## charge-compensated Er-doped tetragonal ZrO2 (P42/nmc) with Er on 6.25% of cation sites and vacancies on 1.56% of O sites, εxx = εyy = +2% referred to the polar phase's (001) plane, this phase's own lowest-energy orientation, one SQS realization, Zr30Er2O63
r2SCAN+rVV10 results
remark: the tetragonal cell is distorted, and is tetragonal only on average
mean Bader charge of Er: 2.24 e
mean Bader charge of Zr: 2.68 e
mean Bader charge of O: -1.35 e

## P21/c Hf0.5Zr0.5O2 with 6.25% of the cations replaced by Er, charge-balanced by O vacancies at 1.56% site concentration, zero external stress, random alloy modelled by one Hf15Zr15Er2O63 SQS
r2SCAN+rVV10 results
mean Bader charge of Er: 2.21 e
mean Bader charge of Hf: 2.72 e
mean Bader charge of Zr: 2.68 e
mean Bader charge of O: -1.36 e

## charge-compensated Er-doped tetragonal HfO2 (P42/nmc) with Er on 18.8% of cation sites and vacancies on 4.69% of O sites, zero external stress, random alloy modelled by one Hf26Er6O61 SQS
r2SCAN+rVV10 results
remark: the tetragonal cell is distorted, and is tetragonal only on average; nearer to cubic than to tetragonal
mean Bader charge of Er: 2.23 e
mean Bader charge of Hf: 2.73 e
mean Bader charge of O: -1.38 e

## polar orthorhombic (Pca21) ZrO2 with Er on 6.25% of the cation sites and compensating vacancies on 1.56% of the O sites, stress-free, one quasi-random Zr30Er2O63 cell
r2SCAN+rVV10 results
mean Bader charge of Er: 2.20 e
mean Bader charge of Zr: 2.69 e
mean Bader charge of O: -1.35 e

## HfO2:Er (Pca2₁, 6.25% cation-site substitution, 1.56% of O sites vacant for charge balance), (001) growth plane, 0% biaxial strain, disorder represented by a single quasi-random Hf30Er2O63 supercell
r2SCAN+rVV10 results
mean Bader charge of Er: 2.20 e
mean Bader charge of Hf: 2.73 e
mean Bader charge of O: -1.37 e